Calculated properties

formula	symmetry	functional	result
La2V2C3	C2/m	DFT (r2SCAN)	enthalpy of formation -0.5 eV/atom
IrCoRuNb	F4̄3m	MS-PBEl	net magnetization 0.7 μB per atom
ZnMgSeTe	Pmm2	PET-MAD-S 1.6 (machine-learned potential)	compression modulus 46 GPa
RbPH	P1	DFT (PBEsol)	electron effective mass m* 0.51 m_e